{"formula": "YBi2O4Cl", "sg": "P4/mmm", "case": "gap: HSE06, wavelength: 589, thickness: 500", "xc": "PBE with spin-orbit coupling, by independent particles and with the shift to HSE06's gap", "IPA optical dielectric constant including spin-orbit interaction": 5.39}
{"formula": "Pb3MgNb2O9", "sg": "P-3m1", "case": "gap: HSE06, wavelength: 589, thickness: 500", "xc": "PBE with spin-orbit coupling, by independent particles and with the shift to HSE06's gap", "IPA optical dielectric constant including spin-orbit interaction": 6.67}